Calculated properties

TiAl3-type Pd₃In [I4/mmm, no. 139], Y substituting for In (Y_In), doped with 20% yttrium by r2SCAN => mean density of states in a window of roughly ±0.4 eV centred on EF 0.414 states/eV per atom
La₆CSb₂ [Fm3̄m, no. 225], (111) surface, 11.5 Å slab by r2SCAN+D3(BJ) => workfunction 2.82 eV